Relaxed structures from a DFT study of Ge on As's site at the Ga core of the Lomer edge dislocation in GaAs (F-43m)

They can include metastable forms and reference structures, such as a clean host or a free molecule. Learned potentials proposed many of the starting structures, and made any amorphous part.

The defect in the dipole's cell (As279Ga280Ge, charge -1), relaxed in r2SCAN:
560
Lattice="19.9079 -20.1493 -2.0116 19.9108 20.1493 1.9971 0 0 16.0337" pbc="T T T"
Ga 19.961 -18.005 0.005
As 22.05 -16.562 -0.022
As 18.079 -16.515 -0.007
Ga 20.44 -12.252 -0.006
Ga 24.433 -12.291 -0.007
Ga 16.547 -12.141 -0.006
Ga 12.634 -11.978 -0.005
As 26.513 -10.886 -0.01
As 18.533 -10.752 -0.006
As 22.455 -10.813 -0.009
As 10.618 -10.674 -0.004
As 14.64 -10.677 -0.006
Ga 8.637 -6.681 -0.007
Ga 12.598 -6.672 -0.005
Ga 16.497 -6.562 -0.006
Ga 20.367 -6.474 -0.008
Ga 24.379 -6.469 -0.009
Ga 28.472 -6.377 -0.011
Ga 32.589 -6.376 -0.012
As 10.616 -5.361 -0.004
As 6.734 -5.234 -0.009
As 14.504 -5.223 -0.006
As 18.355 -5.035 -0.007
As 22.319 -5.026 -0.008
As 26.359 -4.974 -0.01
As 34.698 -4.973 -0.011
As 30.529 -4.853 -0.011
Ga 9.389 -1.234 0
Ga 11.825 -1.233 -0.003
Ga 5.528 -0.827 0.011
Ga 15.672 -0.817 -0.006
Ga 1.547 -0.748 0.009
Ga 19.689 -0.74 -0.007
Ga 23.728 -0.697 -0.009
Ga 37.334 -0.696 -0.01
Ga 27.821 -0.62 -0.01
Ga 33.24 -0.619 -0.011
As 19.56 -19.424 1.997
Ga 22.256 -15.159 1.996
Ga 18.295 -15.097 1.997
As 20.333 -13.675 1.996
As 24.347 -13.744 1.995
As 16.479 -13.519 1.998
Ga 18.53 -9.359 1.998
Ga 22.455 -9.369 1.995
Ga 26.503 -9.397 1.994
Ga 10.617 -9.331 2
Ga 14.627 -9.331 1.999
As 8.609 -8.017 2.001
As 12.625 -8.015 1.999
As 16.578 -7.93 1.998
As 20.472 -7.898 1.996
As 24.466 -7.929 1.995
As 28.514 -7.875 1.994
Ga 10.614 -4.026 2
Ga 6.845 -3.871 1.992
Ga 14.386 -3.861 1.997
Ga 18.158 -3.622 1.997
Ga 22.13 -3.595 1.996
Ga 26.223 -3.519 1.994
Ga 34.842 -3.515 1.992
Ga 30.535 -3.358 1.993
As 8.789 -2.511 2.003
As 12.441 -2.512 1.997
As 5.125 -2.233 2.007
As 16.109 -2.21 1.998
As 20.048 -2.146 1.997
As 24.059 -2.117 1.996
As 36.998 -2.116 1.993
As 28.225 -2.022 1.994
As 32.833 -2.023 1.992
Ga 8.169 1.912 2.011
Ga 13.041 1.918 1.999
Ga 4.048 2.068 2.047
Ga 17.178 2.101 1.997
Ga 21.192 2.147 1.996
Ga 25.13 2.206 1.996
Ga 35.929 2.207 1.993
Ga 28.794 2.682 1.994
Ga 32.262 2.681 1.993
As 10.621 3.111 1.999
As 6.236 3.474 1.994
As 14.993 3.468 1.999
As 19.098 3.584 1.998
As 23.069 3.637 1.997
As 26.771 3.933 1.994
As 34.285 3.932 1.992
As 30.528 4.278 1.993
Ga 8.606 7.717 2.002
Ga 12.638 7.721 2
Ga 16.713 7.866 1.998
Ga 20.705 7.901 1.997
Ga 24.598 8.009 1.995
Ga 28.513 8.172 1.994
As 10.621 9.246 2
As 14.634 9.268 1.999
As 18.691 9.337 1.999
As 22.612 9.396 1.996
As 26.505 9.471 1.995
Ga 24.643 13.588 1.994
Ga 16.77 13.681 1.998
Ga 20.775 13.674 1.996
As 18.823 15.121 1.998
As 22.784 15.11 1.998
Ga 19.961 -18.005 3.989
As 22.05 -16.561 4.014
As 18.079 -16.515 4.001
Ga 20.44 -12.252 3.999
Ga 24.433 -12.291 3.997
Ga 16.547 -12.141 4.002
Ga 12.634 -11.978 4.003
As 26.513 -10.886 3.998
As 18.533 -10.752 4.002
As 22.455 -10.813 3.999
As 10.618 -10.674 4.004
As 14.64 -10.677 4.003
Ga 8.633 -6.674 4.005
Ga 12.597 -6.671 4.003
Ga 16.496 -6.561 4.002
Ga 20.367 -6.474 4
Ga 24.38 -6.469 3.998
Ga 28.473 -6.377 3.998
Ga 32.591 -6.374 3.997
As 10.615 -5.36 4.004
As 6.73 -5.225 4.005
As 14.503 -5.221 4.003
As 18.355 -5.035 4.001
As 22.319 -5.026 4
As 26.359 -4.974 3.998
As 34.7 -4.972 3.996
As 30.53 -4.853 3.997
Ga 9.407 -1.23 4.004
Ga 11.838 -1.24 4.004
Ga 5.52 -0.804 4.007
Ga 15.673 -0.817 4.002
Ga 1.613 -0.702 4.008
Ga 19.69 -0.74 4.001
Ga 23.728 -0.698 4
Ga 37.335 -0.688 3.995
Ga 27.82 -0.62 3.998
Ga 33.238 -0.619 3.996
As 7.759 0.526 4.006
As 13.481 0.535 4.003
Ge 3.688 0.694 4.008
As 17.554 0.696 4.001
As 21.586 0.746 4
As 25.623 0.818 4
As 35.429 0.816 3.995
As 29.282 1.345 3.998
As 31.771 1.343 3.997
Ga 10.622 4.634 4.005
Ga 6.408 4.9 4.006
Ga 14.833 4.912 4.003
Ga 18.886 5.009 4.002
Ga 22.852 5.054 4.001
Ga 26.682 5.307 3.999
Ga 34.376 5.306 3.996
Ga 30.529 5.578 3.997
As 8.586 6.215 4.005
As 12.656 6.217 4.004
As 16.798 6.413 4.003
As 20.815 6.477 4.001
As 24.667 6.631 3.999
As 28.519 6.837 3.998
As 32.539 6.837 3.997
Ga 10.623 10.749 4.005
Ga 14.648 10.758 4.004
Ga 18.692 10.784 4.002
Ga 22.613 10.793 4
Ga 26.516 10.819 3.999
As 16.682 12.222 4.004
As 24.565 12.219 4
As 12.635 12.277 4.004
As 20.672 12.251 4.002
Ga 22.976 16.535 3.998
Ga 19.026 16.559 3.998
As 21.085 18.009 4.017
As 19.56 -19.405 6.001
Ga 18.294 -15.096 6.003
Ga 22.251 -15.138 6.003
As 20.325 -13.664 6.01
As 24.348 -13.738 6.004
As 16.478 -13.518 6.007
Ga 18.53 -9.358 6.006
Ga 22.455 -9.368 6.003
Ga 26.503 -9.396 6.002
Ga 10.617 -9.331 6.008
Ga 14.627 -9.331 6.007
As 8.609 -8.017 6.01
As 12.625 -8.014 6.008
As 16.578 -7.93 6.007
As 20.472 -7.898 6.005
As 24.466 -7.929 6.003
As 28.514 -7.874 6.002
Ga 10.613 -4.026 6.009
Ga 6.845 -3.871 6.018
Ga 14.386 -3.861 6.009
Ga 18.158 -3.621 6.005
Ga 22.13 -3.595 6.004
Ga 26.223 -3.518 6.002
Ga 34.843 -3.514 6.001
Ga 30.535 -3.358 6.002
As 8.789 -2.511 6.005
As 12.441 -2.511 6.011
As 5.125 -2.233 6.007
As 16.109 -2.21 6.006
As 20.048 -2.146 6.005
As 24.059 -2.117 6.004
As 36.998 -2.116 5.997
As 28.226 -2.022 6.002
As 32.833 -2.023 6
Ga 8.169 1.912 6.001
Ga 13.041 1.918 6.006
Ga 4.047 2.068 5.969
Ga 17.178 2.101 6.005
Ga 21.192 2.147 6.005
Ga 25.13 2.206 6.004
Ga 35.929 2.207 5.996
Ga 28.794 2.682 6.002
Ga 32.262 2.681 6
As 10.621 3.111 6.01
As 6.235 3.474 6.017
As 14.993 3.468 6.007
As 19.098 3.584 6.006
As 23.069 3.637 6.005
As 26.771 3.933 6.003
As 34.285 3.932 6
As 30.528 4.278 6.001
Ga 8.606 7.717 6.008
Ga 12.638 7.721 6.008
Ga 16.713 7.867 6.007
Ga 20.705 7.901 6.005
Ga 24.598 8.01 6.004
Ga 28.513 8.172 6.002
As 10.621 9.246 6.009
As 14.635 9.268 6.008
As 18.691 9.337 6.007
As 22.612 9.397 6.004
As 26.505 9.472 6.003
Ga 24.643 13.592 6.003
Ga 16.775 13.686 6.007
Ga 20.778 13.68 6.006
As 18.827 15.127 6.006
As 22.786 15.117 6.005
Ga 19.953 -18.006 8.006
As 22.044 -16.564 8.008
As 18.077 -16.512 8.009
Ga 24.433 -12.287 8.006
Ga 20.437 -12.245 8.011
Ga 16.547 -12.14 8.011
Ga 12.633 -11.978 8.012
As 26.513 -10.883 8.007
As 22.454 -10.811 8.009
As 10.618 -10.674 8.013
As 14.639 -10.677 8.011
As 18.53 -10.748 8.013
Ga 8.637 -6.68 8.018
Ga 12.598 -6.672 8.012
Ga 16.497 -6.561 8.011
Ga 20.367 -6.474 8.008
Ga 24.379 -6.468 8.007
Ga 28.473 -6.377 8.006
Ga 32.59 -6.375 8.005
As 10.615 -5.361 8.013
As 6.734 -5.234 8.02
As 14.504 -5.222 8.013
As 18.355 -5.034 8.009
As 22.319 -5.026 8.008
As 26.359 -4.974 8.006
As 34.699 -4.973 8.004
As 30.529 -4.853 8.005
Ga 9.389 -1.234 8.009
Ga 11.825 -1.233 8.012
Ga 5.529 -0.827 8.003
Ga 15.672 -0.818 8.01
Ga 1.547 -0.748 8.007
Ga 19.689 -0.74 8.009
Ga 23.728 -0.698 8.008
Ga 37.334 -0.696 8
Ga 27.821 -0.62 8.006
Ga 33.24 -0.619 8.004
As 7.737 0.528 8.007
As 13.478 0.533 8.01
As 3.667 0.705 8.017
As 17.553 0.696 8.009
As 21.586 0.745 8.009
As 25.623 0.817 8.008
As 35.434 0.818 8.002
As 29.284 1.344 8.006
As 31.773 1.344 8.005
Ga 10.621 4.635 8.012
Ga 6.411 4.91 8.009
Ga 14.832 4.911 8.011
Ga 18.886 5.009 8.01
Ga 22.852 5.054 8.009
Ga 26.681 5.307 8.007
Ga 34.375 5.306 8.004
Ga 30.529 5.578 8.005
As 8.589 6.219 8.017
As 12.656 6.217 8.013
As 16.797 6.412 8.011
As 20.815 6.477 8.009
As 24.667 6.631 8.008
As 28.518 6.837 8.007
As 32.538 6.837 8.005
Ga 10.623 10.75 8.013
Ga 14.648 10.758 8.012
Ga 18.692 10.784 8.011
Ga 22.613 10.793 8.008
Ga 26.516 10.819 8.007
As 16.682 12.222 8.011
As 24.565 12.219 8.007
As 12.635 12.277 8.012
As 20.672 12.251 8.009
Ga 22.977 16.535 8.012
Ga 19.027 16.559 8.015
As 21.085 18.008 7.993
As 19.556 -19.404 10.014
Ga 18.295 -15.097 10.014
Ga 22.256 -15.146 10.013
As 20.329 -13.67 10.013
As 24.346 -13.738 10.012
As 16.479 -13.518 10.015
Ga 18.528 -9.354 10.015
Ga 22.455 -9.366 10.012
Ga 26.503 -9.394 10.011
Ga 10.619 -9.334 10.019
Ga 14.627 -9.331 10.016
As 8.61 -8.021 10.021
As 12.625 -8.015 10.016
As 16.576 -7.928 10.016
As 20.471 -7.896 10.013
As 24.466 -7.927 10.011
As 28.514 -7.874 10.01
Ga 10.613 -4.027 10.016
Ga 6.841 -3.863 10.017
Ga 14.383 -3.859 10.016
Ga 18.157 -3.621 10.014
Ga 22.13 -3.595 10.012
Ga 26.223 -3.519 10.011
Ga 34.839 -3.517 10.009
Ga 30.534 -3.359 10.01
As 8.789 -2.511 10.015
As 12.436 -2.509 10.017
As 5.116 -2.217 10.017
As 16.108 -2.21 10.014
As 20.048 -2.146 10.014
As 24.059 -2.117 10.012
As 36.996 -2.116 10.006
As 28.226 -2.022 10.011
As 32.833 -2.022 10.009
Ga 8.166 1.903 10.013
Ga 13.042 1.914 10.014
Ga 4.047 2.085 10.018
Ga 17.177 2.1 10.013
Ga 21.191 2.147 10.013
Ga 25.13 2.206 10.013
Ga 35.928 2.206 10.006
Ga 28.795 2.681 10.01
Ga 32.263 2.682 10.009
As 10.614 3.107 10.016
As 6.234 3.469 10.016
As 14.991 3.467 10.015
As 19.097 3.584 10.014
As 23.069 3.637 10.013
As 26.772 3.932 10.011
As 34.285 3.932 10.008
As 30.528 4.278 10.01
Ga 8.606 7.72 10.019
Ga 12.638 7.72 10.017
Ga 16.713 7.866 10.015
Ga 20.705 7.901 10.014
Ga 24.598 8.009 10.012
Ga 28.513 8.172 10.011
As 10.621 9.247 10.019
As 14.634 9.267 10.016
As 18.691 9.337 10.015
As 22.612 9.396 10.012
As 26.505 9.471 10.011
Ga 24.643 13.588 10.012
Ga 16.77 13.681 10.017
Ga 20.776 13.674 10.016
As 18.823 15.121 10.015
As 22.784 15.111 10.012
Ga 19.954 -18.006 12.022
As 22.044 -16.564 12.018
As 18.077 -16.512 12.018
Ga 24.433 -12.287 12.018
Ga 20.438 -12.245 12.015
Ga 16.547 -12.141 12.019
Ga 12.635 -11.98 12.02
As 26.513 -10.884 12.014
As 22.454 -10.811 12.015
As 10.62 -10.678 12.021
As 14.64 -10.677 12.019
As 18.531 -10.748 12.017
Ga 8.633 -6.674 12.022
Ga 12.597 -6.672 12.02
Ga 16.495 -6.559 12.02
Ga 20.367 -6.474 12.018
Ga 24.379 -6.468 12.016
Ga 28.472 -6.377 12.015
Ga 32.589 -6.375 12.014
As 10.614 -5.36 12.021
As 6.728 -5.224 12.022
As 14.502 -5.22 12.021
As 18.354 -5.034 12.018
As 22.319 -5.026 12.017
As 26.358 -4.974 12.015
As 34.698 -4.973 12.013
As 30.529 -4.853 12.014
Ga 9.391 -1.237 12.021
Ga 11.826 -1.235 12.021
Ga 5.541 -0.83 12.024
Ga 15.672 -0.818 12.019
Ga 1.539 -0.748 12.025
Ga 19.689 -0.74 12.018
Ga 23.728 -0.698 12.017
Ga 37.33 -0.698 12.012
Ga 27.821 -0.62 12.015
Ga 33.239 -0.619 12.013
As 7.74 0.527 12.023
As 13.477 0.533 12.02
As 3.67 0.693 12.025
As 17.552 0.696 12.018
As 21.585 0.745 12.017
As 25.623 0.817 12.017
As 35.434 0.818 12.011
As 29.285 1.344 12.015
As 31.773 1.344 12.014
Ga 10.616 4.631 12.021
Ga 6.402 4.904 12.023
Ga 14.831 4.911 12.019
Ga 18.885 5.008 12.018
Ga 22.852 5.054 12.017
Ga 26.682 5.306 12.015
Ga 34.376 5.305 12.013
Ga 30.529 5.578 12.014
As 8.582 6.214 12.022
As 12.652 6.215 12.021
As 16.796 6.412 12.019
As 20.815 6.476 12.018
As 24.667 6.63 12.016
As 28.519 6.836 12.015
As 32.539 6.836 12.013
Ga 10.624 10.751 12.021
Ga 14.647 10.757 12.021
Ga 18.69 10.782 12.02
Ga 22.613 10.79 12.017
Ga 26.516 10.817 12.016
As 16.681 12.22 12.02
As 20.672 12.248 12.018
As 24.565 12.216 12.016
As 12.636 12.278 12.021
Ga 22.979 16.522 12.017
Ga 19.017 16.553 12.018
As 21.092 18.001 12.015
As 19.56 -19.404 14.027
Ga 18.294 -15.096 14.024
Ga 22.251 -15.138 14.023
As 20.325 -13.664 14.016
As 24.348 -13.738 14.019
As 16.479 -13.518 14.024
Ga 18.53 -9.359 14.023
Ga 22.455 -9.368 14.021
Ga 26.503 -9.396 14.02
Ga 10.619 -9.334 14.024
Ga 14.628 -9.331 14.024
As 8.611 -8.021 14.023
As 12.625 -8.015 14.024
As 16.579 -7.931 14.023
As 20.472 -7.898 14.022
As 24.466 -7.929 14.02
As 28.514 -7.874 14.019
Ga 10.613 -4.027 14.026
Ga 6.841 -3.863 14.027
Ga 14.383 -3.858 14.025
Ga 18.157 -3.621 14.022
Ga 22.13 -3.595 14.021
Ga 26.223 -3.519 14.02
Ga 34.839 -3.517 14.018
Ga 30.534 -3.359 14.019
As 8.789 -2.511 14.027
As 12.436 -2.508 14.026
As 5.116 -2.217 14.031
As 16.108 -2.21 14.023
As 20.048 -2.146 14.022
As 24.059 -2.117 14.021
As 36.996 -2.116 14.018
As 28.226 -2.022 14.02
As 32.833 -2.022 14.018
Ga 8.166 1.903 14.033
Ga 13.042 1.914 14.024
Ga 4.047 2.085 14.031
Ga 17.177 2.1 14.022
Ga 21.191 2.147 14.021
Ga 25.13 2.206 14.021
Ga 35.928 2.206 14.017
Ga 28.795 2.682 14.019
Ga 32.263 2.682 14.018
As 10.614 3.107 14.027
As 6.234 3.469 14.03
As 14.991 3.468 14.024
As 19.097 3.584 14.023
As 23.069 3.637 14.022
As 26.772 3.932 14.019
As 34.285 3.932 14.017
As 30.528 4.278 14.018
Ga 8.606 7.72 14.025
Ga 12.637 7.72 14.024
Ga 16.712 7.865 14.023
Ga 20.704 7.899 14.022
Ga 24.598 8.007 14.02
Ga 28.513 8.171 14.019
As 10.621 9.247 14.024
As 14.633 9.266 14.024
As 18.69 9.335 14.023
As 22.612 9.394 14.021
As 26.505 9.469 14.02
Ga 24.645 13.586 14.02
Ga 16.77 13.681 14.024
Ga 20.775 13.673 14.022
As 18.825 15.122 14.023
As 22.785 15.109 14.022
As 7.737 0.528 16.038
As 13.478 0.534 16.029
As 3.667 0.705 16.033
As 17.553 0.696 16.026
As 21.586 0.746 16.026
As 25.623 0.818 16.025
As 35.434 0.818 16.021
As 29.284 1.344 16.024
As 31.773 1.344 16.022
Ga 10.621 4.635 16.031
Ga 6.411 4.91 16.037
Ga 14.832 4.911 16.028
Ga 18.885 5.009 16.027
Ga 22.852 5.054 16.026
Ga 26.681 5.306 16.024
Ga 34.376 5.305 16.022
Ga 30.529 5.578 16.023
As 8.589 6.22 16.027
As 12.656 6.217 16.028
As 16.797 6.412 16.028
As 20.815 6.476 16.027
As 24.667 6.63 16.025
As 28.518 6.836 16.024
As 32.539 6.836 16.022
Ga 10.622 10.749 16.03
Ga 14.646 10.756 16.028
Ga 18.69 10.782 16.027
Ga 22.613 10.79 16.025
Ga 26.516 10.816 16.024
As 16.68 12.22 16.028
As 20.672 12.248 16.026
As 24.565 12.216 16.024
As 12.635 12.276 16.029
Ga 22.979 16.522 16.027
Ga 19.017 16.553 16.028
As 21.092 18.001 16.029
